Within r2SCAN+rVV10, perovskite-type SrTiO3 in which hafnium replaces 1 of the titanium atoms in 4 formula units ((110)-oriented film under -2% biaxial strain, space group P1, pseudocubic setting with a ≤ b) (remark: this method missed its lab check; for one orientation of the dopants; the cell is polar, so this may be a frozen ferroelectric's response; r2SCAN+rVV10 missed a lab check of how strain shifts anatase's soft mode; omits the quantum motion that keeps real SrTiO3 non-polar) is found to have a soft-mode frequency along a of 133 cm-1, a soft-mode frequency along b of 125 cm-1, a soft-mode frequency along c of 68 cm-1, a soft-mode share of the ionic permittivity along a of 0.11, a soft-mode share of the ionic permittivity along b of 0.10 and a soft-mode share of the ionic permittivity along c of 0.87.
Within r2SCAN+rVV10, Sc-substituted rutile TiO2 (8-f.u. supercell, 2 Sc_Ti, 1 oxygen vacancy) (most stable configuration found, fully relaxed cell, orthorhombic Imm2, parent rutile axes with a ≤ b) (remark: this method missed its lab check; undoped rutile TiO2 comes out much too soft) is found to have a soft-mode frequency along a of 223 cm-1, a soft-mode frequency along b of 223 cm-1, a soft-mode frequency along c of 267 cm-1, a soft-mode share of the ionic permittivity along a of 0.51, a soft-mode share of the ionic permittivity along b of 0.51 and a soft-mode share of the ionic permittivity along c of 0.41.
Within PBEsol, a (001) superlattice of rutile TiO2 and SnO2 (1 and 1 cation planes in turn, stress-free, space group Cmm2, the ideal rutile cell's axes a ≤ b) (remark: the same calculation in r2SCAN+rVV10 missed its lab check; undoped rutile TiO2 comes out much too soft) is found to have a soft-mode frequency along a of 231 cm-1, a soft-mode frequency along b of 231 cm-1, a soft-mode frequency along c of 140 cm-1, a soft-mode share of the ionic permittivity along a of 0.33, a soft-mode share of the ionic permittivity along b of 0.33 and a soft-mode share of the ionic permittivity along c of 0.43.
Within LDA, Ca-doped rock-salt MgO (2 Ca replacing Mg in 16 formula units) (one quasi-random cell, stress-free, space group Fmmm, pseudocubic axes a ≤ b ≤ c) (remark: the same calculation in r2SCAN+rVV10 missed its lab check) is found to have a soft-mode frequency along a of 321 cm-1, a soft-mode frequency along b of 321 cm-1, a soft-mode frequency along c of 265 cm-1, a soft-mode share of the ionic permittivity along a of 0.12, a soft-mode share of the ionic permittivity along b of 0.12 and a soft-mode share of the ionic permittivity along c of 0.11.
Within LDA, BaTiO3 (perovskite) (epitaxial (001) film, in-plane biaxial strain of +3%, orthorhombic Amm2, pseudocubic a ≤ b) (remark: the same calculation in r2SCAN+rVV10 missed its lab check; the cell is polar, so this may be a frozen ferroelectric's response; r2SCAN+rVV10 missed a lab check of how strain shifts anatase's soft mode) is found to have a soft-mode frequency along a of 152 cm-1, a soft-mode frequency along b of 152 cm-1, a soft-mode frequency along c of 166 cm-1, a soft-mode share of the ionic permittivity along a of 0.26, a soft-mode share of the ionic permittivity along b of 0.25 and a soft-mode share of the ionic permittivity along c of 0.13.
Sr-substituted rutile TiO2 (16-f.u. supercell, 1 Sr_Ti, 1 oxygen vacancy) (most stable ordering identified (Cm), optimized at zero stress, undistorted rutile axes labeled so that a ≤ b) was studied in LDA (remark: the same calculation in r2SCAN+rVV10 missed its lab check; the rutile cell is partly reconstructed; the rutile cell can't hold a distortion that may lower it; the cell is polar, so this may be a frozen ferroelectric's response; undoped rutile TiO2 comes out much too soft), where its soft-mode frequency along a equals 68 cm-1, its soft-mode frequency along b equals 68 cm-1, its soft-mode frequency along c equals 67 cm-1, its soft-mode share of the ionic permittivity along a equals 0.16, its soft-mode share of the ionic permittivity along b equals 0.16 and its soft-mode share of the ionic permittivity along c equals 0.45.
Al-doped anatase TiO2 with 2 Al substituting for Ti and 1 oxygen vacancy per 16 formula units (single SQS, zero stress, space group P1, ideal anatase axes with a ≤ b) was studied in r2SCAN+rVV10 (remark: this method missed its lab check), where its soft-mode frequency along a equals 275 cm-1, its soft-mode frequency along b equals 275 cm-1, its soft-mode frequency along c equals 322 cm-1, its soft-mode share of the ionic permittivity along a equals 0.11, its soft-mode share of the ionic permittivity along b equals 0.14 and its soft-mode share of the ionic permittivity along c equals 0.10.
(La, H) co-doped anatase TiO2 (2 La_Ti + 2 H_i in 8 f.u.) (energetically most favorable arrangement found, stress-free (P-1), referred to the ideal anatase cell with a ≤ b) was studied in r2SCAN+rVV10 (remark: this method missed its lab check; the anatase cell is partly reconstructed), where its soft-mode frequency along a equals 250 cm-1, its soft-mode frequency along b equals 240 cm-1, its soft-mode frequency along c equals 153 cm-1, its soft-mode share of the ionic permittivity along a equals 0.25, its soft-mode share of the ionic permittivity along b equals 0.38 and its soft-mode share of the ionic permittivity along c equals 0.19.
Within LDA, perovskite LaScO3 (stress-free, space group Pnma, pseudocubic axes a ≤ b ≤ c) (remark: the same calculation in r2SCAN+rVV10 missed its lab check) is found to have a soft-mode frequency along a of 142 cm-1, a soft-mode frequency along b of 162 cm-1, a soft-mode frequency along c of 162 cm-1, a soft-mode share of the ionic permittivity along a of 0.60, a soft-mode share of the ionic permittivity along b of 0.29 and a soft-mode share of the ionic permittivity along c of 0.29.
a perovskite cell of 8 BaTiO3 units with co-substitution of 1 Ti by Ga and 1 O by F (most favorable arrangement found, cell and ions relaxed, space group Cm (No. 8), referred to pseudo-cubic axes a ≤ b ≤ c) was studied in r2SCAN+rVV10 (remark: this method missed its lab check; the cell is polar, so this may be a frozen ferroelectric's response), where its soft-mode frequency along a equals 116 cm-1, its soft-mode frequency along b equals 116 cm-1, its soft-mode frequency along c equals 166 cm-1, its soft-mode share of the ionic permittivity along a equals 0.21, its soft-mode share of the ionic permittivity along b equals 0.21 and its soft-mode share of the ionic permittivity along c equals 0.30.
Within r2SCAN+rVV10, a (001) superlattice of rutile TiO2 and GeO2 (3 and 1 cation planes in turn, stress-free, space group Amm2, the ideal rutile cell's axes a ≤ b) (remark: this method missed its lab check; the cell is polar, so this may be a frozen ferroelectric's response; undoped rutile TiO2 comes out much too soft) is found to have a soft-mode frequency along a of 129 cm-1, a soft-mode frequency along b of 129 cm-1, a soft-mode frequency along c of 120 cm-1, a soft-mode share of the ionic permittivity along a of 0.37, a soft-mode share of the ionic permittivity along b of 0.37 and a soft-mode share of the ionic permittivity along c of 0.60.
Within LDA, rutile-structured TiO2 with 1 lanthanum substituted for titanium and 1 interstitially incorporated lithium per 8 formula units (lowest-energy configuration in the search, zero-stress geometry, symmetry P1, a ≤ b along the parent rutile axes) (remark: the same calculation in r2SCAN+rVV10 missed its lab check; the rutile cell is partly reconstructed; the cell is polar, so this may be a frozen ferroelectric's response; undoped rutile TiO2 comes out much too soft) is found to have a soft-mode frequency along a of 257 cm-1, a soft-mode frequency along b of 257 cm-1, a soft-mode frequency along c of 114 cm-1, a soft-mode share of the ionic permittivity along a of 0.20, a soft-mode share of the ionic permittivity along b of 0.33 and a soft-mode share of the ionic permittivity along c of 0.16.
a superlattice built from repeated rutile TiO2/ZrO2 (110) bilayers (1 and 1 cation planes in turn, stress-free, space group Pc, the ideal rutile cell's axes a ≤ b) was studied in PBEsol (remark: the same calculation in r2SCAN+rVV10 missed its lab check; the cell is polar, so this may be a frozen ferroelectric's response; undoped rutile TiO2 comes out much too soft), where its soft-mode frequency along a equals 170 cm-1, its soft-mode frequency along b equals 170 cm-1, its soft-mode frequency along c equals 68 cm-1, its soft-mode share of the ionic permittivity along a equals 0.45, its soft-mode share of the ionic permittivity along b equals 0.45 and its soft-mode share of the ionic permittivity along c equals 0.35.
perovskite-type SrTiO3 in which barium replaces 1 of the strontium atoms in 4 formula units ((110) film clamped to the lattice of SrRuO3, space group Pm, pseudocubic axes a ≤ b) was studied in PBEsol (remark: the same calculation in r2SCAN+rVV10 missed its lab check; functionals give different space groups; for one orientation of the dopants; the cell is polar, so this may be a frozen ferroelectric's response; r2SCAN+rVV10 missed a lab check of how strain shifts anatase's soft mode; omits the quantum motion that keeps real SrTiO3 non-polar), where its soft-mode frequency along a equals 102 cm-1, its soft-mode frequency along b equals 102 cm-1, its soft-mode frequency along c equals 68 cm-1, its soft-mode share of the ionic permittivity along a equals 0.24, its soft-mode share of the ionic permittivity along b equals 0.24 and its soft-mode share of the ionic permittivity along c equals 0.94.
perovskite PbTiO3 ((001) film at -1% biaxial strain, space group Cm, pseudocubic axes a ≤ b) was studied in PBEsol (remark: the same calculation in r2SCAN+rVV10 missed its lab check; functionals give different space groups; the cell is polar, so this may be a frozen ferroelectric's response; r2SCAN+rVV10 missed a lab check of how strain shifts anatase's soft mode), where its soft-mode frequency along a equals 53 cm-1, its soft-mode frequency along b equals 53 cm-1, its soft-mode frequency along c equals 54 cm-1, its soft-mode share of the ionic permittivity along a equals 0.60, its soft-mode share of the ionic permittivity along b equals 0.60 and its soft-mode share of the ionic permittivity along c equals 0.83.
Within r2SCAN+rVV10, Hf-alloyed anatase TiO2 with 1 Hf on the Ti sublattice per 8 formula units ((001) thin film, -2% in-plane biaxial strain, P-4, ideal anatase cell setting with a ≤ b) (remark: this method missed its lab check; r2SCAN+rVV10 missed a lab check of how strain shifts anatase's soft mode) is found to have a soft-mode frequency along a of 260 cm-1, a soft-mode frequency along b of 260 cm-1, a soft-mode frequency along c of 299 cm-1, a soft-mode share of the ionic permittivity along a of 0.54, a soft-mode share of the ionic permittivity along b of 0.54 and a soft-mode share of the ionic permittivity along c of 0.41.